DFT results

HISS run on orthorhombic MnNa2S2 (Ibam) (remark: not the ground state) finished: calculated band gap = 3.13 eV
LAK run on tetragonal SnBa6SiO2 (P4/mmm) finished: calculated band gap = 0.00 eV
vdW-DF2 run on trigonal LaBaNaBr6 (P3) (remark: doubtful) finished: hole mass (harmonic mean over directions) = 0.871 m_e
DFT (PBEsol) run on trigonal Bi2Pb2KRb (P3m1) (remark: doubtful: the gap is so narrow that the bands may be crossed or inverted) finished: calculated smallest direct gap = 0.409 eV
DFT (r2SCAN) run on tetragonal silver gallium sulfide (AgGaS2) (P-4m2), keeping the AgGaSe2 lattice finished: shear modulus (Hill average) = 21.94 GPa, Young's modulus (Hill average) = 53.59 GPa, elastic constant C11 = 73.77 GPa, elastic constant C12 = 2.59 GPa, elastic constant C13 = 20.24 GPa; vs lab value: unstrained AgGaS2 (I-42d): shear modulus = 19 GPa, Young's modulus = 52 GPa
DFT (r2SCAN) run on orthorhombic Mg3TeSe2 (Immm), (010) plane strained biaxially by +2%, remaining dimensions unchanged finished: hole mass (harmonic mean over directions) = 0.534 m_e, energy relative to the unstrained cell = 7.509 meV/atom, mean in-plane stress, positive in tension = 2.569 GPa
r2SCAN+D3(BJ) run on trigonal VTi2SSe5 (P3m1), keeping the Hf2VSSe5 lattice finished: mean distance to the nearest neighbour = 2.540 Å, mean distance from the Ti site to its 6 nearest neighbours = 2.575 Å
DFT (r2SCAN) run on tetragonal Ga3AlAu2Cu2Ta16 (I422), under an applied pressure of 4.5 GPa finished: volume = 16.6 Å³ per atom